Simulation summary

AsP2 in C2/m, #12 / r²SCAN+rVV10 / optical dielectric constant (real part, 633 nm): 9.1 / imaginary part of the dielectric function at 633 nm: 4.4
La3Au2Zn3 in Cmcm, #63 / r2SCAN meta-GGA / optical dielectric constant (real part, 633 nm): -9.5 / imaginary part of the dielectric function at 633 nm: 12
La2Rh4PdAs3 in P-4m2 / r2SCAN meta-GGA / optical dielectric constant (real part, 633 nm): 0.65 / imaginary part of the dielectric function at 633 nm: 18
Fe2MnGa in I4/mmm / r2SCAN meta-GGA / optical dielectric constant (real part, 633 nm): -7.0 / imaginary part of the dielectric function at 633 nm: 16
LaPd4B in P6/mmm / r2SCAN meta-GGA / optical dielectric constant (real part, 633 nm): 1.1 / imaginary part of the dielectric function at 633 nm: 23
Li3Sr2HgSb4 in P-4m2, #115 / r²SCAN+rVV10 / optical dielectric constant (real part, 633 nm): 6.8 / imaginary part of the dielectric function at 633 nm: 7.3
CaIr2As2 in P4/nmm, #129 / r2SCAN meta-GGA / optical dielectric constant (real part, 633 nm): -2.5 / imaginary part of the dielectric function at 633 nm: 17
Ta4NbGe3 in I4/mcm / r2SCAN meta-GGA / optical dielectric constant (real part, 633 nm): 5.1 / imaginary part of the dielectric function at 633 nm: 26